Calculated properties

- Hf (space group P63/mmc), In on Hf's site: PBEsol on r2SCAN geometries (remark: not checked against measurements) In defect formation energy (reference: elemental bulk In) -0.46 eV
- MoC (space group P-6m2, hexagonal), platinum incorporated on the carbon sublattice, chemical-potential range limited by precipitation of the pure elements or by vacancies forming spontaneously, without other compounds as competing phases: RPBE on r2SCAN geometries (remark: not checked against measurements) solution energy of Pt under Mo-rich conditions, relative to bulk Pt 6.37 eV, solution energy of Pt under C-rich conditions, relative to bulk Pt 6.74 eV
- interstitial Pt in amorphous Ru50Zr50, largest-void insertion with ionic relaxation, mean of the per-site values: RPBE on r2SCAN geometries (remark: not checked against measurements; a learned potential made the glass) formation energy in the Pt-rich limit (bulk Pt reference) -1.35 eV, solution energy at the easiest hop's saddle against bulk Pt -0.22 eV
- TiSi2 (space group Cmcm, orthorhombic), sulfur in an interstitial position, S incorporated from H2S with loss of H2, at its preferred site coordinated to 3 Si and 2 Ti: r²SCAN (remark: not checked against measurements) energy of solution ΔE_sol (ZPE not included) 5.11 eV, ZPE-corrected solution energy 5.05 eV
- interstitial Si in amorphous NbN, largest-void insertion with ionic relaxation, mean of the per-site values: RPBE on r2SCAN geometries (remark: not checked against measurements; a learned potential made the glass; the glass settled further at some sites) formation energy in the Si-rich limit (bulk Si reference) 0.72 eV
- RuTi (space group Pm-3m, cubic), tin incorporated on the ruthenium sublattice: RPBE on r2SCAN geometries (remark: not checked against measurements) solution energy of Sn relative to bulk Sn and bulk Ru 1.98 eV
- vitreous ZrSiO4, one Ne atom, lowest-energy solute site in one amorphous cell, centred 2.52 Å from the nearest atom of the solute-free host, minimum solute–host separation r(Ne–O) = 2.59 Å: rev-vdW-DF2 on r2SCAN+rVV10 geometries (remark: not checked against measurements; a learned potential made the glass) E(host + dissolved gas) − E(host) − E(free gas) 0.11 eV
- TiSi (space group Pnma), Sn on Si's site, rich limits set by the pure elements or spontaneous vacancies, ignoring other compounds: r²SCAN (remark: not checked against measurements) solution energy of Sn under Ti-rich conditions, relative to bulk Sn 0.32 eV, solution energy of Sn under Si-rich conditions, relative to bulk Sn 1.93 eV
- non-crystalline SiOₓ of composition x = 1.75 (Si40O70 cell), one HF molecule, lowest-energy solute site in one amorphous cell, centred 2.53 Å from the nearest atom of the solute-free host, minimum solute–host separation r(H–O) = 1.64 Å: r2SCAN+rVV10 (remark: not checked against measurements; the glass is a bond-switching model) E(host + dissolved gas) − E(host) − E(free gas) -0.58 eV, zero-point energy correction to the solution energy 0.08 eV
- Pb_i in a-SiN:H ([H] = 20 at.%), q = +2, EF = Eg/2 above the VBM, average of the lowest-energy sites of all cells: HSE06 on r2SCAN geometries (remark: not checked against measurements; the glass is a bond-switching model; the guest binds to a flaw of the glass in some cells) solution energy relative to a free Pb atom -0.47 eV
- an extra Ru atom in amorphous TiSi2O6, charge +1, Fermi level at mid-gap, mean over cells' lowest sites: r²SCAN (remark: not checked against measurements; a learned potential made the glass; charge or spin leaves the guest in some cells) formation energy in the Ru-rich limit (bulk Ru reference) 2.48 eV, solution energy relative to a free Ru atom -3.79 eV
- Ni3Al (space group Pm-3m, cubic), P bound to the Ni vacancy, P with 8 Ni and 4 Al neighbors, including Ni vacancy formation, chemical potentials from gaseous P2 for P and the pure element for Ni: r²SCAN (remark: not checked against measurements; run without spin, though r2SCAN would give the crystal moments) energy of solution ΔE_sol (ZPE not included) -2.05 eV, ZPE-corrected solution energy -2.03 eV
- vitreous Zr2Al2O7, one N2 molecule, lowest-energy solute site in one amorphous cell, centred 1.81 Å from the nearest atom of the solute-free host, minimum solute–host separation r(N–O) = 2.40 Å: r2SCAN+rVV10 (remark: not checked against measurements; a learned potential made the glass; bonds of the glass change; for the intact gas, which may also react with the glass) E(host + dissolved gas) − E(host) − E(free gas) 0.92 eV, zero-point energy correction to the solution energy 0.07 eV
- Nb4N3 (space group I4/mmm, tetragonal), gallium incorporated on the nitrogen sublattice, lowest-energy inequivalent site, rich limits bounded by the elemental phases or spontaneous vacancy formation, competing compounds not considered: RPBE on r2SCAN geometries (remark: not checked against measurements) solution energy of Ga under Nb-rich conditions, relative to bulk Ga 3.88 eV, solution energy of Ga under N-rich conditions, relative to bulk Ga 5.70 eV
- densified a-SiO2 with one extra Co atom, total cell charge 0, mean over cells of the lowest-energy site: HSE06 on r2SCAN geometries (remark: not checked against measurements; the glass is a bond-switching model) solution energy relative to a free Co atom -0.96 eV
- W2C (space group P-31m, trigonal), rhodium in an interstitial position: RPBE on r2SCAN geometries (remark: not checked against measurements) Rh defect formation energy (reference: elemental bulk Rh) 4.03 eV
- interstitial B in amorphous W64B20N16, largest-void insertion with ionic relaxation, mean of the per-site values: r²SCAN (remark: not checked against measurements; a learned potential made the glass; the glass settled further at some sites) formation energy in the B-rich limit (bulk B reference) -0.25 eV
- NbAl3 (space group I4/mmm, tetragonal), gold incorporated on the aluminum sublattice, lowest-energy inequivalent site, rich limits bounded by the elemental phases or spontaneous vacancy formation, competing compounds not considered: PBEsol on r2SCAN geometries (remark: not checked against measurements) solution energy of Au under Nb-rich conditions, relative to bulk Au -0.45 eV, solution energy of Au under Al-rich conditions, relative to bulk Au 0.12 eV
- interstitial Co in amorphous ZrSiO4, q = -1, EF = Eg/2 above the VBM, average of the lowest-energy sites of all cells: r2SCAN+rVV10 on r2SCAN geometries (remark: not checked against measurements; a learned potential made the glass) formation energy in the Co-rich limit (bulk Co reference) 3.79 eV, solution energy relative to a free Co atom -1.10 eV
- Nb2N (space group P-31m), interstitial Ir: r²SCAN (remark: not checked against measurements; a lower, disordered structure isn't counted) Ir defect formation energy (reference: elemental bulk Ir) 5.86 eV
- W (space group Pm-3n, cubic), Br bound to a monovacancy, most stable inequivalent W site, Br coordinated by 10 W, vacancy formation included, μ_Br from Br2 gas: PBEsol on rescaled r2SCAN geometries (remark: not checked against measurements) energy of solution ΔE_sol (ZPE not included) 4.37 eV, dissolution energy with r2SCAN zero-point correction 4.39 eV
- an extra Ir atom in borosilicate glass with four B to 15 Si, charge -1, Fermi level at mid-gap, mean over cells' lowest sites: r2SCAN+rVV10 on r2SCAN geometries (remark: not checked against measurements; the glass is a bond-switching model) formation energy in the Ir-rich limit (bulk Ir reference) 6.03 eV, solution energy relative to a free Ir atom -1.54 eV
- RhAl (space group Pm-3m, cubic), P bound to the Al vacancy, P with 8 Rh and 6 Al neighbors, including Al vacancy formation, chemical potentials from gaseous P2 for P and the pure element for Al: RPBE on rescaled r2SCAN geometries (remark: not checked against measurements) energy of solution ΔE_sol (ZPE not included) 1.86 eV, dissolution energy with r2SCAN zero-point correction 1.88 eV
- MoN (space group Pnma), interstitial Na: PBEsol on r2SCAN geometries (remark: not checked against measurements; the perfect host can distort, which makes this less sure; it pushes an atom of Mo off its site) Na defect formation energy (reference: elemental bulk Na) 8.38 eV
- interstitial Rh in amorphous Zn2SiO4, q = +2, EF = Eg/2 above the VBM, average of the lowest-energy sites of all cells: HSE06 on r2SCAN geometries (remark: not checked against measurements; a learned potential made the glass) solution energy relative to a free Rh atom -3.24 eV
- interstitial Sn in amorphous W36Si14N50, largest-void insertion with ionic relaxation, mean of the per-site values: PBEsol on r2SCAN geometries (remark: not checked against measurements; a learned potential made the glass; an estimate, as the glass settled further at some sites) formation energy in the Sn-rich limit (bulk Sn reference) 0.80 eV
- Mo3Si (space group Pm-3n), K on Si's site: optB86b-vdW on r2SCAN geometries (remark: not checked against measurements) solution energy of K relative to bulk K and bulk Si 8.48 eV
- single Co interstitial in amorphous sp² BN, q = +2, EF = Eg/2 above the VBM, average of the lowest-energy sites of all cells: HSE06 on r2SCAN geometries (remark: not checked against measurements; the glass is a bond-switching model; the glass settled further in some cells) solution energy relative to a free Co atom -2.25 eV
- NbN (space group P-6m2, hexagonal), silver incorporated on the niobium sublattice, chemical-potential range limited by precipitation of the pure elements or by vacancies forming spontaneously, without other compounds as competing phases: r²SCAN (remark: not checked against measurements) solution energy of Ag under Nb-rich conditions, relative to bulk Ag 5.14 eV, solution energy of Ag under N-rich conditions, relative to bulk Ag 2.49 eV
- an extra Si atom in amorphous TaB2, relaxed from the largest voids, mean over sites: RPBE on r2SCAN geometries (remark: not checked against measurements; a learned potential made the glass) formation energy in the Si-rich limit (bulk Si reference) 1.01 eV
- HfC (space group Fm-3m, cubic), ruthenium incorporated on the carbon sublattice: r²SCAN (remark: not checked against measurements) heat of solution of ruthenium (references: bulk Ru, diamond-phase carbon) 6.98 eV
- NbC (space group Fm-3m, cubic), silicon incorporated on the niobium sublattice: RPBE on r2SCAN geometries (remark: not checked against measurements; the ideal crystal is unstable in this method) solution energy of Si relative to bulk Si and bulk Nb 3.26 eV